Computed values

At the RPBE level, trigonal V₄C₃S₂ (P3̄m1) (compare: mixture) shows a RPBE equilibrium volume of 13.50 Å^3/atom and a formation energy computed using the RPBE functional of -0.540 eV per atom.
According to RPBE, orthorhombic Sc₂HfIr (Cmcm) (compare: mixture) has a RPBE equilibrium volume of 21.63 Å^3/atom and a formation energy computed using the RPBE functional of -0.524 eV per atom.
At the RPBE level, monoclinic Tb₂Br₃ (C2/m) (compare: elements) (remark: 4f levels left out) shows a RPBE equilibrium volume of 40.01 Å^3/atom and a formation energy computed using the RPBE functional of -1.499 eV per atom.
According to RPBE, rhombohedral Ti₂Mo₂Mn (R3̄m) (compare: elements) has a RPBE equilibrium volume of 15.17 Å^3/atom, a formation energy computed using the RPBE functional of -0.158 eV per atom and a highest RPBE on-site magnetic moment of 0.00 Bohr magnetons.
At the RPBE level, tetragonal Th₂O₃Te (P4/nmm) (compare: mixture) shows a RPBE equilibrium volume of 23.12 Å^3/atom and a formation energy computed using the RPBE functional of -3.107 eV per atom.
At the RPBE level, tetragonal UNi₂P₂ (I4/mmm) (compare: structure) shows a RPBE equilibrium volume of 14.50 Å^3/atom, a formation energy computed using the RPBE functional of -0.760 eV per atom and a highest RPBE on-site magnetic moment of 1.68 Bohr magnetons.
According to RPBE, rhombohedral Lu₁₅In₄HfN₂₀ (R3m) (compare: mixture) has a RPBE equilibrium volume of 13.62 Å^3/atom and a formation energy computed using the RPBE functional of -1.164 eV per atom.
According to RPBE, rhombohedral WB₆O₁₂ (R3̄) (compare: mixture) has a RPBE equilibrium volume of 12.00 Å^3/atom and a formation energy computed using the RPBE functional of -2.168 eV per atom.